DFT results

Crystal; Symmetry; System; Functional; Remark; Result
YAgS2; P2_12_12_1, orthorhombic; at the lattice parameters of YAgSe2; r²SCAN; -; minimum optical phonon frequency ω_min at the Γ point (imaginary modes negative) 11.58 cm^-1
Rb4H2ClBr; P2/m, monoclinic; at 6 GPa; r²SCAN; -; volume 25.3 Å3/atom
MnPtCu2; I4/mmm; +4.5% uniaxial strain along [110]; r²SCAN; -; minimum optical phonon frequency ω_min at the Γ point (imaginary modes negative) 144.9 cm^-1
Rb2HfBr6; Fm-3m, cubic; -; mBEEF; -; volume 35.7 Å3/atom
SrMn2Bi2; I4/mmm; at 0.5 GPa; SevenNet-0 (machine-learned potential); doubtful: it relaxed to a cell whose proportions differ from the given one's by over 8%; volume 25.9 Å3/atom
Li2SrSe2; P-3m1, trigonal; -; TASK; -; harmonic average of the effective mass of holes over crystal directions 0.652 mₑ
NbFe4; I4/mmm; -; PET-OMat-S (machine-learned potential); -; bulk elastic modulus 173 GPa
SrInCuS3; Cmcm; -; HSEsol; -; calculated smallest valence-to-conduction band gap at the same k-point 1.510 eV
CdInGaSe2Te2; C2, monoclinic; at 3 GPa; PET-MAD-S 1.6 (machine-learned potential); -; volume 28.9 Å3/atom
NaLi2Sb; R3m, rhombohedral; -; PET-OMat-S (machine-learned potential); -; bulk elastic modulus 18 GPa
Zr3NbAl2C2; P3m1, trigonal; -; WC; -; average DOS within approximately ±0.2 eV of the Fermi level 0.382 states/eV per atom
SrCaNBr; R-3m, rhombohedral; -; HSE; without LO-TO splitting; highest phonon wavenumber at q = 0 (without LO–TO splitting) 475 cm^-1